Computed values

We ran BEEF-vdW on rev-vdW-DF2 geometries on an ordered monolayer of the thiol C6H6S (R-SH → RS* + ½ H2, R = phenyl) on bare Ru(0001) substrate (packing density 4.54 molecules/nm², 2 per supercell) (remark: this kind of calculation missed its lab check; such changes were mostly too negative) and found that its change in work function on coating is -2.01 eV.
We ran r2SCAN+rVV10 on one Rh atom on free-standing pristine graphene, at 6% biaxial tension (remark: not checked against measurements) and found that its barrier to pass through the sheet from where it lands is 3.76 eV.
We ran scalar-relativistic r2SCAN on a single gas-phase pair of neutral C and Ar atoms (lowest-lying state found, unrestricted orbitals) and found that its net number of unpaired spins (2.4 Å apart) is 2.
We ran r2SCAN on diffusion of the W vacancy in bulk tetragonal WSi2 (remark: this method missed its lab check) and found that its migration barrier is 6.40 eV.
When a Ga atom (bonded to 4 O; 2.84 Å from the defect) at an O vacancy (charge +2; the missing O was bonded to 1 In, 1 Ga and 1 Zn; nearest metals In at 2.5 Å, Zn at 2.7 Å, Ga at 2.8 Å, Zn at 3.0 Å and In at 3.1 Å) in low-density a-InGaZnO<sub>4</sub> (ρ = 5.24 g/cm³) is calculated with r2SCAN (remark: such values missed their lab check; a learned potential made the glass), the quadrupole coupling C_Q of ⁷¹Ga is 24.8 MHz and the field-gradient asymmetry η is 0.55.
When polar orthorhombic HfO<sub>2</sub> (space group Pca2₁) ((111)-oriented film under +3% epitaxial (biaxial) strain, coherent switching by the shift-across (SA) path through Pbcm) is calculated with r2SCAN (remark: not checked against measurements), the switching barrier is 208.2 meV per formula unit and the spontaneous polarization (half the charge switched along c) is 77.0 μC/cm².
When the recoil ejection of MgF from the surface of fluorinated MgO(111), with 13.1 bridging F per nm² (kick along the outward normal to the group MgF as a whole with ligands that it shared with its neighbours, which has 3 Mg-O, 2 Mg-F and 2 F-Mg bonds to the surface and whose Mg lies 0.96 Å below the highest atom, 0.91 nm² cell at 0 K, one trajectory after a recoil of 14.01 eV) is calculated with r2SCAN molecular dynamics, the gain in potential energy (at 56 fs) is 7.69 eV, the gain in potential energy (at 68.31 fs) is 8.63 eV, the gain in potential energy (at 80.33 fs) is 9.39 eV, the gain in potential energy (at 95.18 fs) is 10.06 eV and the gain in potential energy (at 113.89 fs) is 10.51 eV.
We ran HSE06 on substitutional F at the O site in a-InGaZnO with In:Ga:Zn = 3:1:1 (O site, first shell in the undefected cell: 2 Zn at 2.00, 2.06 Å + 2 In at 2.12, 2.21 Å) (remark: a learned potential made the glass; not checked against measurements; one site in one model) and found that its reaction energy of filling the O vacancy (negative if favourable) (from ½F2, charge 0 when empty and +1 when filled, Fermi level at the conduction band minimum) is -4.93 eV and its reaction energy of filling the O vacancy (negative if favourable) (from ½F2, charge +2 when empty and +1 when filled, Fermi level at the conduction band minimum) is -4.51 eV.
When an O atom (bonded to 2 In and 1 Ga at 1.80 to 2.19 Å) in amorphous In-Ga-O with In:Ga = 1:1 (defect-free, melt-quenched sample 3) is calculated with LAK on r2SCAN geometries (remark: such values missed their lab check; a learned potential made the glass), the quadrupole coupling C_Q of ¹⁷O is 4.62 MHz.
When an O atom (neighbours Ga at 1.94 Å (which has 4 O), Zn at 2.05 Å (4 O), Zn at 2.09 Å (5 O), Zn at 2.10 Å (5 O)) in amorphous Ga-Zn oxide (Ga:Zn = 1:1) (defect-free, quenched sample 1) is calculated with r2SCAN ΔSCF (remark: not checked against measurements; a learned potential made the glass), the core-level O 1s binding-energy shift (relative to its element's mean in the defect-free film) is -0.12 eV.
When the homogeneous gas-phase silylation step TiF<sub>4</sub> + SiH<sub>4</sub> → Ti(SiH<sub>3</sub>)F<sub>3</sub> + HF is calculated with PBE0-D3(BJ)//ωB97X-D3(BJ) (remark: not checked against measurements), the reaction enthalpy at 298 K is 182.9 kJ/mol.
When gaseous Mo(CO)5(PH3)⁺ (doublet, cation of: pentacarbonyl(phosphine)molybdenum) is calculated with ωB97X-D3(BJ), the shortest Mo-C distance (center to ligand) is 2.096 Å, the longest Mo-C distance (center to ligand) is 2.106 Å, the Mo-P distance is 2.509 Å, the smallest C-Mo-C angle is 84 degrees, the largest C-Mo-C angle is 179 degrees and the smallest C-Mo-P angle is 88 degrees.
We ran PBEsol on r2SCAN geometries on slip by 1/2[1-10] on (111) in Ge (Fd-3m) (in the shuffle set, with 10×10²⁰ free holes per cm³) (remark: not checked against measurements) and found that its unstable stacking fault energy (relaxed only along the normal) is 1219 mJ/m².
We ran r2SCAN on a Ga atom (bonded to 4 O; 3.92 Å from the defect) at interstitial H (charge +1; as a hydroxyl; nearest metals Ga at 2.3 Å, Ga at 2.4 Å, Ga at 2.5 Å, Ga at 2.7 Å and Ga at 3.1 Å) in amorphous Ga<sub>2</sub>O<sub>3</sub> (a-Ga<sub>2</sub>O<sub>3</sub>) (remark: not checked against measurements; a learned potential made the glass; without the cell's charged background, about 0.2 eV higher per unit of positive charge; with the core hole its sign may differ) and found that its initial-state Ga 1s binding-energy shift (relative to its element's mean in the defect-free film) is 0.35 eV and its initial-state Ga 1s binding-energy shift (relative to the same atom without the defect) is -0.11 eV.
When Sc replacing Rh at the coherent twin interface with (111) twin plane in cubic Rh (No. 225) is calculated with RPBE on r2SCAN geometries (remark: not checked against measurements), the segregation energy (on the site nearest the fault plane, negative if bound) is -0.060 eV and the segregation energy (on the lowest site near the fault, negative if bound) is -0.106 eV.
When a free-standing (110) film of 6 cation layers cut from rutile (P42/mnm) TiO2 (2×1 cell, bare) is calculated with r2SCAN+rVV10 (remark: not checked against measurements), the surface energy (mean of both faces) is 0.87 J/m2 and the magnitude of the difference between its faces' vacuum levels is 0.00 eV.
We ran RPBE//r2SCAN+rVV10 on the reaction AlCl3(g) → AlCl2* + Cl* (dissociative adsorption; AlCl2 goes to the N atom and Cl to the Ga atom) at two top atoms that surface each other across a trough (bare Ga and bare N) on clean (10-10) face of GaN (1.32 nm² slab cell) (remark: r2SCAN+rVV10 missed its lab check on barriers) and found that its activation barrier (from the adsorbed state) is 0.19 eV, its transition-state energy (relative to the separated reactants) is -1.82 eV and its reverse barrier (from an intermediate) is 0.14 eV.
When rocksalt-structured Al<sub>0.83</sub>Sc<sub>0.17</sub>N with substitutional Ga at a cation fraction of 16.7% (cell and ions relaxed to zero stress, single Al<sub>32</sub>Sc<sub>8</sub>Ga<sub>8</sub>N<sub>48</sub> SQS cell) is calculated with PBEsol, the lattice constant a is 4.160 Å.
When dissociation of adsorbed HBr into Br* and H* on Mo(110) at a Br precoverage of 6.2 nm⁻² (simulation cell of 1.12 nm² in the surface plane) is calculated with harmonic transition-state theory on rev-vdW-DF2 (remark: this method missed its lab check on clean surfaces' barriers; any barrier to entering the layer is left out; the saddle is mainly another motion than the bond's breaking), the log10 of the reaction probability per collision from the gas (300 °C, if the layer doesn't block it) is 0.0.
When interstitial B at the Σ9 (221)[1-10] symmetric tilt grain boundary in fluorite CoSi2 (solute coverage 2.36 atoms/nm²) is calculated with r2SCAN + Landauer transport (remark: this method missed its lab check on pure metals' clean boundaries; the solute changed the boundary's structure; may not be converged), the specific resistance added to the clean boundary's is 0.030 fΩ m², the specific resistance is 2.01 fΩ m², the mean electron reflection probability is 62.0 % and the Landauer conductance per area is 0.3087 ×10¹⁵ S/m².
When the band of the scissor of CH2 bonded to C and N (mixed with the antisymmetric deformation of CH3 bonded to C; 2 modes per cell) at the reacting site after the step Si-H* + Hf(NEtMe)4 → Si-Hf(NEtMe)3* + HNEtMe on (111) face of silicon with one hydrogen atom chemisorbed on each outermost atom (lateral cell size 1.2 nm²) is calculated with rev-vdW-DF2 (remark: the product may have lower forms), the harmonic wavenumber (intensity-weighted mean) is 1448 cm-1.
When a surface Ni atom (bonded to 4 Si, and to C of the adsorbate; 0.2 Å above the adsorbate-free surface's top heavy atom) beside reacted Cr(CO)6 (split into C5CrO5 (on Ni and Si) and CO (on Ni)) on bare (010) surface of NiSi (space group Pnma, b < a and b < c) (θ = 0.89 nm⁻²) is calculated with r2SCAN ΔSCF on r2SCAN+rVV10 geometries (remark: its lab check passed, but had no case like this; the thin slab distorts; the surface is metastable, as it has a lower form; other products may be lower), the core-level Ni 2p3/2 binding-energy shift (relative to the substrate's own line) is 0.01 eV, the initial-state part of the Ni 2p3/2 shift (relative to the substrate's own line) is 0.01 eV and the final-state (screening) part of the Ni 2p3/2 shift (relative to the substrate's own line) is 0.00 eV.
We ran HSE06 on P42/nmc-phase HfO<sub>2</sub> with 50% Zr on the cation sublattice, dopants filling neighbouring cation planes one by one, the planes normal to the b axis of the polar phase (supercell of Hf<sub>16</sub>Zr<sub>16</sub>O<sub>64</sub>, σ<sub>ij</sub> = 0 for all components) (remark: the same calculation in r2SCAN+rVV10 missed its lab check; functionals disagree widely) and found that its mean static permittivity (at fixed strain) is 63.2, its lowest principal static permittivity (at fixed strain) is 17.7, its middle principal static permittivity (at fixed strain) is 84.9 and its highest principal static permittivity (at fixed strain) is 86.9.
When Cu<sub>Si</sub> in sinoite (Si<sub>2</sub>N<sub>2</sub>O) (charge -1, spin 1, about C1 symmetry, nucleus: Si with 1 O at 1.59 Å and 3 N at 1.74 Å, 3.06 Å from the atom with the most spin) is calculated with DD-PBE0 on HSE06 geometries (remark: the isotropic part lacks core polarization), the isotropic ²⁹Si hyperfine coupling a is -5.76 MHz and the axial ²⁹Si hyperfine coupling b (A∥ = a + 2b) is -1.18 MHz.
We ran r2SCAN ΔSCF on Pb<sub>Al</sub> in α-Al<sub>2</sub>O<sub>3</sub> (No. 167) (charge +1, atom: Al with 6 O at 1.84 to 2.02 Å, 2.9 Å from the defect) (remark: such values missed their lab check, which had only other elements) and found that its core-level Al 2p binding-energy shift (relative to the perfect crystal) is 0.51 eV, its initial-state part of the Al 2p shift (relative to the perfect crystal) is 0.55 eV and its final-state (screening) part of the Al 2p shift (relative to the perfect crystal) is -0.04 eV.
We ran optB88-vdW//rev-vdW-DF2 on the Langmuir–Hinshelwood step Ti(C<sub>2</sub>H<sub>5</sub>)F<sub>3</sub>* + H* → TiF<sub>3</sub>* + C<sub>2</sub>H<sub>6</sub>* on the Al-terminated (110) face of γ-TiAl (remark: this method puts whole depositions too far uphill) and found that its reaction energy (each species adsorbed separately) is 0.47 eV.
We ran scalar-relativistic r2SCAN on a single gas-phase pair of neutral Fe and Os atoms (lowest-lying state found, unrestricted orbitals) and found that its net number of unpaired spins (1.3 Å apart) is 2, its net number of unpaired spins (1.4 Å apart) is 2, its net number of unpaired spins (1.5 Å apart) is 2, its net number of unpaired spins (1.6 Å apart) is 4, its net number of unpaired spins (1.8 Å apart) is 4 and its net number of unpaired spins (2 Å apart) is 6.
We ran B2GP-PLYP-D3(BJ)//ωB97X-D3(BJ) on the gas-phase dissociative electron attachment e⁻ + LuH3 → LuH2 + H⁻ (remark: not checked against measurements) and found that its thermochemical threshold energy at 0 K is 2.44 eV.
We ran PBEsol on HSE06 geometries on As on Si's site next to B on Si's site in α-quartz SiO2 (P3221) (charge -1, spin 1/2, about C1 symmetry, nucleus: O with 1 Si at 1.60 Å and 1 As at 1.89 Å, 1.89 Å from the atom with the most spin) (remark: this charge is never the stable one) and found that its isotropic ¹⁷O hyperfine coupling a is -138 MHz, its axial ¹⁷O hyperfine coupling b (A∥ = a + 2b) is -34.1 MHz, its quadrupole coupling eQVzz/h of ¹⁷O is -5.37 MHz and its net spin on the atom (in its Voronoi cell) is 0.213 electrons.
We ran r2SCAN+rVV10 on the band of the antisymmetric N-H stretch of hydrogen-bonded NH2 bonded to Si (one mode per cell) at the reacting site before the step N-MoF5* + NH3 → N-MoF4(NH2)* + HF (earlier: MoF6 binds at N-H and loses F as HF; one surface proton had also moved) on β-Si3N4(0001) with 6.0 NH2 and 6.0 NH per nm² (1.5 nm² cell) (remark: such values missed their lab check in r2SCAN+rVV10; rough for a hydrogen-bonded group) and found that its anharmonic wavenumber (Morse estimate) is 3416 cm-1.
When a freestanding 0.86 nm (0001) film of hexagonal Os (No. 194) (number of atomic layers: 4, T: 300 K, transport axis: [1-100]) is calculated with r2SCAN (remark: not checked against measurements), the ballistic conductance per width (Fermi level shifted by -0.2 eV) is 16.9 G₀/nm, the ballistic conductance per width (Fermi level shifted by -0.1 eV) is 16.1 G₀/nm, the ballistic conductance per width (Fermi level shifted by +0.1 eV) is 16.3 G₀/nm and the ballistic conductance per width (Fermi level shifted by +0.2 eV) is 17.9 G₀/nm.
When the gas-phase dissociative electron attachment e⁻ + BMe2(CH2tBu) → BMe(CH2tBu)⁻ + CH3 is calculated with PBE0-D3(BJ)//ωB97X-D3(BJ) (remark: not checked against measurements), the thermochemical threshold energy at 0 K is 4.12 eV.